Li4Fe3NiO8 (space group R-3m) by DFT (r2SCAN) (remark: doubtful) → V/N 8.9 A^3/atom
rhombohedral Ba2BiTaO6 (space group R-3, No. 148) by BLYP → V/N 16.9 A^3/atom